Formula	Space group	Method	Remark	Energy relative to the CsCl-type phase [meV per atom]
ZnBa	#63	LDA	doubtful: it includes the strain energy of another functional's geometry	-30.20
ruthenium monosilicide (RuSi)	#216	r²SCAN	-	914.0